First-principles data

When an N dangling bond (backed by three Ga) with added H near the interface of Al2O3 on Al0.25Ga0.75N(0001) (1.2 Å deep in Al$_{0.25}$Ga$_{0.75}$N, interface 2, N-face (000$\bar{1}$) Al$_{0.25}$Ga$_{0.75}$N/Al$_2$O$_3$) is calculated with HISS (remark: one site in one model; shallow levels aren't counted; a lower structure may be missing), the stable charge across the gap of Al0.25Ga0.75N is 0.00 e.